We ran optB88-vdW on a cubic FeRu(001) slab (space group Fd-3m, No. 227) (7.3 Å slab) (remark: not the ground state) and found that its theoretical band gap is 0.00 eV. When an isolated sheet of monoclinic Mo3S4SeTe (space group Cm, No. 8) (N = 2 layers) is calculated with GGA-PBEsol, the theoretical band gap is 0.88 eV.